Computed values

With LDA, we obtain for TiHfCN (space group C2/m) (1:1 superlattice) a DOS within ~0.4 eV of E$_F$ of 0.305 states/eV per atom.

Calculations on Zr$_2$CS MAX phase with LDA (VWN) yield a DOS within ~0.4 eV of E$_F$ of 0.243 states/eV per atom.

With MS2, we obtain for ordered Zr$_{0.5}$Ti$_{0.5}$TaSi$_{1.5}$Ge$_{0.5}$ (space group Pm) (1:1 superlattice) a DOS within ~0.4 eV of E$_F$ of 0.524 states/eV per atom.

Calculations on HfTiSe2TeS (space group P3m1) (1 + 1 superlattice) with r²SCAN (remark: doubtful) yield a DOS within ~0.4 eV of E$_F$ of 0.177 states/eV per atom.

With optB88-vdW, we obtain for Sn$_3$HfSe$_4$S$_4$ (space group Cm) (2:2 superlattice) (remark: doubtful) a DOS within ~0.4 eV of E$_F$ of 0.140 states/eV per atom.

Calculations on RhGe (space group Pnma) with SCAN yield a DOS within ~0.4 eV of E$_F$ of 0.418 states/eV per atom.

Calculations on Cu$_2$Au (space group P$\bar{3}$m1) with PBEsol yield a DOS within ~0.4 eV of E$_F$ of 0.298 states/eV per atom.

With PBE, we obtain for the hafnium niobium oxide HfNbO4 (space group #4) (remark: doubtful) a DOS within ~0.4 eV of E$_F$ of 0.412 states/eV per atom.

With PBE, we obtain for Ni$_2$FeMn (space group I4/mmm) a DOS within ~0.4 eV of E$_F$ of 1.102 states/eV per atom, a spin polarization near the Fermi level of -31.27 % and a maximum site-projected spin moment of 3.234 μB.

With PBEsol, we obtain for NbTaCN (space group P3m1) (2:2 superlattice) a DOS within ~0.4 eV of E$_F$ of 0.364 states/eV per atom.

With SCAN, we obtain for Mg2Cu2SnSb (space group P-4m2) (1 + 1 superlattice) a DOS within ~0.4 eV of E$_F$ of 0.241 states/eV per atom.

With r2SCAN+rVV10, we obtain for NiCo$_3$ (space group Imm2) a DOS within ~0.4 eV of E$_F$ of 0.811 states/eV per atom, a spin polarization near the Fermi level of -67.64 % and a maximum site-projected spin moment of 1.843 μB.

With LDA (VWN), we obtain for WNbSe$_2$S$_2$ (space group P$\bar{6}$m2) (2:2 superlattice) (remark: doubtful) a DOS within ~0.4 eV of E$_F$ of 0.415 states/eV per atom.

Calculations on MnP-type PdGe (space group Pnma) with r²SCAN yield a DOS within ~0.4 eV of E$_F$ of 0.274 states/eV per atom.

With revPBE, we obtain for NbTaSi4 (space group F222) a DOS within ~0.4 eV of E$_F$ of 0.314 states/eV per atom.

Calculations on NiCoFe (space group I4mm) with LDA yield a DOS within ~0.4 eV of E$_F$ of 1.027 states/eV per atom, a spin polarization near the Fermi level of -62.03 % and a maximum site-projected spin moment of 2.673 μB.